DFT results

Within PBEsol ΔSCF on r2SCAN+rVV10 geometries, an F atom (bonded to S, and to Ni of the surface) of intact adsorbed SF4 on clean NiSi(010) (Pnma setting, b the shortest axis) (adsorbed at an areal density of 0.89/nm²) (remark: its lab check passed, but had no case like this; the thin slab distorts; the surface is metastable, as it has a lower form; at best metastable, as a reacted form is lower) is found to have a core-level F 1s binding energy (from the Fermi level, calibrated to one measured line) of 683.96 eV.
A surface F atom (bonded to Hf; accepting an H bond from F; 1.5 Å below the adsorbate-free surface's top heavy atom) beside intact adsorbed HF on a-HfO2 (6.7 F/nm²) (adsorbed at an areal density of 0.84/nm²) was studied in PBEsol ΔSCF on r2SCAN+rVV10 geometries (remark: its lab check passed, but had no case like this; one small patch, and a learned potential made the glass; the surface is metastable, as it has a lower form; at best metastable, as a reacted form is lower; a bond of the surface opens), where its core-level F 1s binding energy (from the vacuum level of the adsorbate-free surface, calibrated to one measured line) equals 691.79 eV.